DFT results

| Formula | Space group | System | Method | Remark | Result |
|---|---|---|---|---|---|
| YAG (Y3Al5O12) | Ia-3d | Rh on Al's site, on the 16a site with 6 O neighbours at a mean 1.92 Å | r2SCAN meta-GGA | the spin is unsure | unpaired electrons (charge +3) 3; unpaired electrons (charge +2) 2; unpaired electrons (charge +1) 1; unpaired electrons (charge 0) 0.0; unpaired electrons (charge -1) 1; unpaired electrons (charge -2) 2 |
| MgZn3Se4 | P-43m | Fe on Mg's site, an ordered alloy | r2SCAN meta-GGA | - | unpaired electrons (charge +1) 5; unpaired electrons (charge 0) 4; unpaired electrons (charge -1) 3; local moment on the Fe atom (charge +1, in its PAW sphere) 3.75 μB; local moment on the Fe atom (charge 0, in its PAW sphere) 3.45 μB; local moment on the Fe atom (charge -1, in its PAW sphere) 2.75 μB |